## hexagonal Y3PdIn2Al3 [#189]
LDA results
remark: doubtful: it includes the strain energy of another functional's geometry
ΔEf: -0.70 eV atom⁻¹

## ZrNi4Ga [F-43m], neutral Ni vacancy, 24-atom cell, from the pure elements
r2SCAN results
defect formation energy: 1.37 eV

## CsReCl6 [R-3], (11-20) surface, 4.7 Å film
PBEsol results
ionization potential (IP): 5.95 eV

## trigonal TaSn3S2Se6 [#156], Se_Sn^{0} defect (site 3 of 3), 48-atom cell, μi = μi(pure element)
rVV10 results
defect formation energy: 1.63 eV

## SnGe4SSe4 [R3m], (11-20) surface, 3.9 Å film
HSE06 results
E_vac − E_CBM: 3.65 eV

## orthorhombic silicon monoselenide [#36]
PET-OMAD-S+D3(BJ) (machine-learned potential) results
volume: 22.3 Å3/atom

## (100)-oriented tetragonal Tl2ZnSiTe4 surface [#121], 16.7 Å slab
HSE06 results
surface formation energy: 0.13 J m⁻²

## Mg2Pd3As2 [C2/m]
r2SCAN results
shortest interatomic distance: 2.475 Å

## rhombohedral Ti3Ni4 [#148], Be_Ni defect (14-fold site), 1 out of 16
HSE06 results
remark: doubtful: it includes the strain energy of another functional's geometry
substitution energy E_sub: 0.24 eV

## potassium cuprate(III), (100) film, roughly 9 Å in thickness, outermost K sites occupied by Cs
HISS results
ionization potential (IP): 5.32 eV

## monoclinic Sr5N2S2 [#12]
r2SCAN results
volume: 25.2 Å3/atom

## tetragonal Y5Ag [#123]
r²SCAN+rVV10 results
remark: doubtful: it includes the strain energy of another functional's geometry
ΔEf: -0.06 eV atom⁻¹

## monoclinic Y4CoAg [#15]
PBEsol results
volume: 24.6 Å3/atom

## (100)-oriented monoclinic Ca2Pd3Sb2 surface [#12], 14.9 Å slab
HISS results
remark: doubtful: it includes the strain energy of another functional's geometry
surface formation energy: 0.75 J m⁻²

## Ta2WMo2 [Fmm2], (010) surface, 9.1 Å film
r2SCAN results
density of states within about 0.2 eV of the Fermi energy: 0.694 states/eV per atom

## Ti4As3 [I-43d], neutral As interstitial, 28-atom cell
r2SCAN results
density of states within about 0.4 eV of the Fermi energy: 0.701 states/eV per atom

## (10-10)-oriented hexagonal Hf3IrAl3Si2 surface [#189], 17.0 Å slab
HSE06 results
remark: doubtful: it includes the strain energy of another functional's geometry
surface formation energy: 1.53 J m⁻²

## rhombohedral NiCu2Sn4 [#166], Fe_Cu defect, 1 out of 8
r²SCAN+rVV10 results
remark: doubtful: it includes the strain energy of another functional's geometry
substitution energy E_sub: 0.30 eV

## RhPt2Bi4 [C2/m], (001) surface, 12.1 Å film
r²SCAN+D3(BJ)-ATM results
density of states within about 0.2 eV of the Fermi energy: 0.547 states/eV per atom

## (010)-oriented orthorhombic HfPtSi2 surface [#31], 17.1 Å slab
PET-OMat-S (machine-learned potential) results
surface formation energy: 1.61 J m⁻²

## rhombohedral Ba6IrPt [#148]
HSE06 results
computed Eg: 0.00 eV

## rhombohedral NaBa3SbO6 [#167], Na_Sb^{0} defect, 44-atom simulation cell
HSE06 results
computed width of the largest electronic gap close to EF: 2.948 eV
computed ε(lowest unoccupied) − ε(highest occupied): 1.412 eV
total spin moment per cell: 4 μ_B
max. atomic spin moment ms: 0.541 μ_B

## monoclinic Sr2LaInTe4 [#10]
HISS results
computed width of the largest electronic gap close to EF: 0.585 eV
computed ε(lowest unoccupied) − ε(highest occupied): 0.585 eV

## (010)-oriented wolframite-type magnesium molybdate surface, 11.4 Å slab
HISS results
E_vac − E_CBM: 3.61 eV

## rhombohedral Sc2Ir3Sn2 [#160], V_Ir^{0} defect (site 3 of 3), 28-atom simulation cell
PBEsol results
density of states within about 0.4 eV of the Fermi energy: 0.453 states/eV per atom

## Ta7Fe6 [R-3m], (10-11) surface, 12.5 Å film
PBEsol results
net spin moment: 0.59 μB per atom

## TiRuP [P31m], Te substituting for P (next to 6 Ru and 3 Ti), 1 in 9
PBEsol results
density of states within about 0.4 eV of the Fermi energy: 0.674 states/eV per atom

## InGa4As3Sb2 [R3m], Pb substituting for Ga (next to 3 As and 1 Sb), 1 in 12
r2SCAN results
cell length a: 4.253 Å
c: 51.83 Å
average distance from the dopant site to its 4 nearest neighbors: 2.866 Å
relative change in volume per atom: 2.713 %

## Co3Cu4 [R-3m]
MACE-MPA-0 (machine-learned potential) results
compression modulus: 162 GPa

## (11-20)-oriented hexagonal Ti2PBi surface [#194], 3.6 Å slab
r²SCAN+SOC results
WF: 4.66 eV

## orthorhombic cobaltous sulfate [#62], P_O defect (3-fold site), 1 out of 32
PBE0 results
remark: not the ground state
computed width of the largest electronic gap close to EF: 3.531 eV
computed ε(lowest unoccupied) − ε(highest occupied): 3.531 eV
total spin moment per cell: 21 μ_B
max. atomic spin moment ms: 2.702 μ_B

## beta-beryllium monoxide, Se_Be defect, 1 out of 16
PBEsol results
substitution energy E_sub: 9.70 eV